Computed values

Q: What does PET-MAD-S 1.6 (machine-learned potential) give for Al₂Ga₂P₃Sb [Amm2]?
A: The bulk modulus B0 is 69 GPa.

Task: estimate the PET-OMat-S (machine-learned potential) result for CGaY₂ [R-3m].
Answer: bulk modulus B0 65 GPa

Task: estimate the PBEsol result for CdHgZn2Te2Se2 [Cm].
Answer: bulk modulus B0 50 GPa

Q: What does HSE06 give for CaNi₃Sc₂ [P4/mmm]?
A: The bulk modulus B0 is 76 GPa.

Q: What does PET-OMat-S (machine-learned potential) give for Nb₂NiOsSn₂ [I-42d]?
A: The bulk modulus B0 is 159 GPa.

Q: What does SevenNet-l3i5 (machine-learned potential) give for BrCl₃F₄KRb₃ [Amm2]?
A: The bulk modulus B0 is 16 GPa.

Q: What does PET-MAD-S 1.6 (machine-learned potential) give for CuNPdSr₂ [P4/mmm]?
A: The bulk modulus B0 is 68 GPa.

Q: What does r2SCAN give for strontium carbide-II [C2/c]?
A: The bulk modulus B0 is 48 GPa.

Q: What does BEEF-vdW give for Al₃O₇P [R3m]?
A: The bulk modulus B0 is 169 GPa.

Task: estimate the HSE06 result for Pb₂Zr [Cmcm].
Answer: bulk modulus B0 80 GPa

Q: What does MACE-MPA-0 (machine-learned potential) give for InNi₂ [Fd-3m]?
A: The bulk modulus B0 is 119 GPa.

Task: estimate the PBEsol result for KSrP [F-43m].
Answer: bulk modulus B0 30 GPa

Q: What does PET-OMAD-S (machine-learned potential) give for ordered NbAs₀.₅P₀.₅ [Pmc2₁]?
A: The bulk modulus B0 is 144 GPa.

Q: What does HISS give for C₃N₆Y₂ [C2/m]?
A: The bulk modulus B0 is 113 GPa.

Task: estimate the PET-OMat-S (machine-learned potential) result for CuHfTi [I4mm].
Answer: bulk modulus B0 115 GPa

Q: What does PET-OMat-S+D3(BJ) (machine-learned potential) give for ordered Ba₀.₈Ca₀.₂Se [I4/mmm]?
A: The bulk modulus B0 is 40 GPa.